First-principles data

At the PET-MAD-S 1.6 (machine-learned potential) level, tetragonal CsSn₄As₃ (cesium tin arsenide) in P4/mmm (remark: doubtful: it relaxed to a cell whose proportions differ from the given one's by over 8%) shows an enthalpy of formation of 0.0 eV/atom.